DFT results

Task: estimate the r2SCAN+rVV10 result for a Pt(001)/BaO-terminated BaSnO3(001) stack.
Answer: interfacial distance 2.54 Å

Task: estimate the r2SCAN+rVV10 result for Bi(0001) on SnO2-ended BaSnO3(001) (cubic perovskite structure).
Answer: interfacial distance 2.22 Å

Q: What does r2SCAN+rVV10 give for a Mo(110)/Sc2Si2O7(110) stack?
A: The interfacial distance is 1.88 Å.

Q: What does r2SCAN+rVV10 give for a Nb(110)/TiC(110) stack?
A: The interfacial distance is 1.23 Å.